Calculations on AlGaN2 (Cm) with PBE yield a shear modulus (VRH average) of 111.4 GPa, an E_VRH of 277.8 GPa, a Poisson's ratio (Voigt–Reuss–Hill average) of 0.247, a Vickers hardness (empirical model) of 16.82 GPa, a polycrystalline longitudinal sound velocity of 8.470 km s⁻¹ and a polycrystalline transverse sound velocity of 4.908 km s⁻¹.

Calculations on NiPd2IrGe2 (P2_1/m) with SevenNet-0 (machine-learned potential) yield a shear modulus (VRH average) of 21.27 GPa, an E_VRH of 60.81 GPa, a Poisson's ratio (Voigt–Reuss–Hill average) of 0.429, a polycrystalline longitudinal sound velocity of 3.892 km s⁻¹, a polycrystalline transverse sound velocity of 1.369 km s⁻¹ and a Debye temperature derived from elastic moduli of 188.5 K.

With PBEsol, we obtain for Ba4Cl5F3 (Pm) a shear modulus (VRH average) of 11.59 GPa, an E_VRH of 31.56 GPa, a highest Γ-point phonon frequency of the simulation cell of 271.1 cm-1, a Poisson's ratio (Voigt–Reuss–Hill average) of 0.361, a polycrystalline longitudinal sound velocity of 3.489 km s⁻¹ and a polycrystalline transverse sound velocity of 1.625 km s⁻¹.

With SevenNet-l3i5 (machine-learned potential), we obtain for NiCoFe2 (I4/mmm) a shear modulus (VRH average) of 73.12 GPa, an E_VRH of 194.3 GPa, a C11 of 327.0 GPa, a C12 of 188.2 GPa, a C13 of 182.8 GPa and a C33 of 167.7 GPa.

Calculations on Hf4Zn2CaSnO12 (Immm) with SevenNet-l3i5 (machine-learned potential) yield a shear modulus (VRH average) of 76.60 GPa, an E_VRH of 200.5 GPa, a highest Γ-point phonon frequency of the simulation cell of 755.7 cm-1, a Poisson's ratio (Voigt–Reuss–Hill average) of 0.309, a polycrystalline longitudinal sound velocity of 5.914 km s⁻¹ and a polycrystalline transverse sound velocity of 3.112 km s⁻¹.

With SevenNet-l3i5 (machine-learned potential), we obtain for Co2MnWP2 (Pmn2_1) a shear modulus (VRH average) of 65.71 GPa and an E_VRH of 179.8 GPa.

Calculations on Ta2AgLiO6 (R32) with SevenNet-l3i5 (machine-learned potential) yield a shear modulus (VRH average) of 70.75 GPa, an E_VRH of 182.4 GPa, a highest Γ-point phonon frequency of the simulation cell of 880.8 cm-1, a Poisson's ratio (Voigt–Reuss–Hill average) of 0.289, a polycrystalline longitudinal sound velocity of 5.435 km s⁻¹ and a polycrystalline transverse sound velocity of 2.961 km s⁻¹.

Calculations on RbAlHf2O6 (P4/mmm) with SevenNet-l3i5+D3(BJ) (machine-learned potential) yield a shear modulus (VRH average) of 82.63 GPa, an E_VRH of 209.8 GPa, a C11 of 320.4 GPa, a C12 of 82.25 GPa, a C13 of 44.43 GPa and a C33 of 382.9 GPa.